Computed values

RhAsP in P21/c, (001) surface, 11.0 Å film by SCAN+rVV10 (remark: doubtful: it includes the strain energy of another functional's geometry) => surface energy γ 1.48 J/m2
MnFe2CoNi2 in P4/mmm, (110) surface, 6.9 Å film by MEAM (force field) => surface energy γ 2.01 J/m2
1T-palladium diselenide(11-20) in P-3m1, trigonal, t_film = 7.5 Å by DFT-LDA (remark: doubtful: it includes the strain energy of another functional's geometry) => surface energy γ 1.00 J/m2
Sc2AsS(11-20) in R-3m, rhombohedral, t_film = 7.5 Å by r2SCAN+D3(BJ)-ATM => surface energy γ 1.47 J/m2
Cd4ZnS4Se(11-20) in R3m, rhombohedral, t_film = 4.1 Å by DFT (PBEsol) => surface energy γ 0.35 J/m2
TaCo3(100) in I4/mmm, tetragonal, t_film = 7.2 Å by hybrid DFT (HSE06) (remark: doubtful: it includes the strain energy of another functional's geometry) => surface energy γ 1.99 J/m2
Fe2CoPt(100) in I-4m2, tetragonal, t_film = 7.2 Å by DFT (PBEsol) => surface energy γ 2.60 J/m2
BaRh2Sb(10-10) in R-3m, rhombohedral, t_film = 5.2 Å by DFT (PBEsol) => surface energy γ 0.88 J/m2
Y2RhGa3(10-10) in P63/mmc, hexagonal, t_film = 4.7 Å by DFT (PBEsol) => surface energy γ 1.27 J/m2
Hg2SeTe(100) in P-4m2, tetragonal, t_film = 15.7 Å by PET-MAD-S 1.6+D3(BJ) (machine-learned potential) => surface energy γ 0.30 J/m2
SrPtGa3(100) in I4mm, tetragonal, t_film = 6.5 Å by DFT (r2SCAN) => surface energy γ 0.97 J/m2
Ni6In2SnSb in P-6m2, (11-20) surface, 6.2 Å film by DFT (r2SCAN) => surface energy γ 1.21 J/m2
YB in Cmcm, (100) surface, 7.0 Å film by hybrid DFT (HSE06) (remark: doubtful: it includes the strain energy of another functional's geometry) => surface energy γ 1.70 J/m2
SrAu2Ag2 in I4/mmm, (100) surface, 4.1 Å film by hybrid DFT (HSE06) (remark: doubtful: it includes the strain energy of another functional's geometry) => surface energy γ 0.78 J/m2
CsTlTe in P3m1, (11-20) surface, 14.9 Å film by PET-MAD-S 1.6 (machine-learned potential) => surface energy γ 0.14 J/m2
ScHfCo2(110) in P4/mmm, tetragonal, t_film = 6.6 Å by PET-OMat-S (machine-learned potential) => surface energy γ 1.65 J/m2
VMo3(010) in Immm, orthorhombic, t_film = 10.9 Å by N12 (remark: doubtful: it includes the strain energy of another functional's geometry) => surface energy γ 3.11 J/m2
BaPtPdAl2 in Cmme, (110) surface, 6.7 Å film by DFT (PBEsol) => surface energy γ 0.96 J/m2
Ti3Sn in Cmcm, (010) surface, 15.6 Å film by MACE-MPA-0 (machine-learned potential) => surface energy γ 1.42 J/m2
SrMg5P4 in P-3m1, (11-20) surface, 4.2 Å film by DFT (r2SCAN) => surface energy γ 0.85 J/m2
Mg3LaY2Ir3(010) in Amm2, orthorhombic, t_film = 6.3 Å by hybrid DFT (HSE06) (remark: doubtful: it includes the strain energy of another functional's geometry) => surface energy γ 1.31 J/m2
TiTaMo2(110) in P4mm, tetragonal, t_film = 8.9 Å by DFT (PBEsol) => surface energy γ 2.64 J/m2
Ta4Pd(010) in Fmmm, orthorhombic, t_film = 6.7 Å by DFT (r2SCAN) => surface energy γ 2.45 J/m2
TaCo4Al5(101) in P4/mmm, tetragonal, t_film = 8.3 Å by MACE-MPA-0 (machine-learned potential) => surface energy γ 2.58 J/m2
Ca4Mg3(11-20) in R-3, rhombohedral, t_film = 14.9 Å by PET-MAD-S 1.6 (machine-learned potential) => surface energy γ 0.64 J/m2
RbLuO2 in P63/mmc, (11-20) surface, 5.1 Å film by r2SCAN+D3(BJ) => surface energy γ 1.35 J/m2
cadmium cyanamide(11-20) in R-3m, rhombohedral, t_film = 15.9 Å by sX-LDA (remark: doubtful: it includes the strain energy of another functional's geometry) => surface energy γ 0.65 J/m2
Cd3Zn2S2Te3(100) in Imm2, orthorhombic, t_film = 4.3 Å by DFT-LDA (remark: doubtful: it includes the strain energy of another functional's geometry) => surface energy γ 0.35 J/m2
La5Cu4Zn in P4/mmm, (101) surface, 3.5 Å film by r2SCAN+rVV10 => surface energy γ 1.23 J/m2
Y2Ni6B(111) in Fm-3m, cubic, t_film = 13.4 Å by r2SCAN+rVV10 => surface energy γ 1.63 J/m2
HfVO4(001) in P21/c, monoclinic, t_film = 9.7 Å by hybrid DFT (HSE06) (remark: doubtful: it includes the strain energy of another functional's geometry) => surface energy γ 0.95 J/m2
YPt2Pd3(0001) in R-3m, rhombohedral, t_film = 7.0 Å by r2SCAN+SOC (remark: doubtful: it includes the strain energy of another functional's geometry) => surface energy γ 1.53 J/m2